m-hafnium oxide, C(O)-Sr(Hf), charge -1, spin 1/2, on the O site with 3 Hf at a mean 2.08 Å, about C1 symmetry
functional: DD-PBE0 on HSE06 geometries
total carbon spin population: 0.72 electrons
total hafnium spin population: 0.07 electrons
total oxygen spin population: 0.21 electrons
total strontium spin population: 0.00 electrons

diamond (carbon), Mg(C)-O(C), charge 0, spin 1, about Cs symmetry
functional: PBEsol on HSE06 geometries
remark: the ground state is unsure
total carbon spin population: 1.82 electrons
total magnesium spin population: 0.07 electrons
total oxygen spin population: 0.10 electrons

monoclinic zirconia, C(O)-Nb(Zr), charge 0, spin 1/2, on the O site with 4 Zr at a mean 2.21 Å, about C1 symmetry
functional: r2SCAN on HSE06 geometries
remark: this charge is never the stable one
total carbon spin population: 0.68 electrons
total niobium spin population: -0.01 electrons
total oxygen spin population: 0.22 electrons
total zirconium spin population: 0.11 electrons

4H-SiC (P63mc), interstitial Pt, 4H polytype, charge +1, spin 1/2, about C1 symmetry
functional: r2SCAN on HSE06 geometries
total carbon spin population: 0.73 electrons
total platinum spin population: 0.14 electrons
total silicon spin population: 0.12 electrons

ordered Hf0.5Zr0.5O2 (Pc, monoclinic), C(O)-Mg(Hf), polar orthorhombic phase, Hf and Zr in alternate (001) planes, charge +1, spin 1/2, on the O site with 2 Hf and 1 Zr at a mean 2.11 Å, about C1 symmetry
functional: r2SCAN on HSE06 geometries
remark: this charge is never the stable one
total carbon spin population: 0.56 electrons
total hafnium spin population: 0.06 electrons
total magnesium spin population: 0.02 electrons
total oxygen spin population: 0.29 electrons
total zirconium spin population: 0.07 electrons

β-gallium oxide (C2/m, monoclinic), C(O)-C(O), charge +1, spin 1/2, on the O site with 3 Ga at a mean 1.91 Å and the O site with 3 Ga at a mean 1.91 Å, about Ci symmetry
functional: DD-PBE0 on HSE06 geometries
total carbon spin population: 0.47 electrons
total gallium spin population: 0.32 electrons
total oxygen spin population: 0.20 electrons